DFT results

We ran rVV10 on CsCl-type cobalt monosilicide in Pm$\bar{3}$m (spins ferromagnetic) and found that its DOS within ~0.4 eV of E$_F$ is 0.664 states/eV per atom, its spin polarisation near the Fermi level is -46.10 % and its highest spin magnetic moment among all atomic sites is 0.638 μ_B.